DFT results

We ran optB88-vdW on a Sb substitutional on Mo (Sb_Mo) in molybdenum diphosphide (MoP₂) (Cmc2₁) (1/12 substitution) and found that its DOS within ~0.4 eV of EF is 0.263 states/eV per atom.
When PtIrCu₂Al₆ (Cm) is calculated with r2SCAN, the DOS within ~0.4 eV of EF is 0.193 states/eV per atom.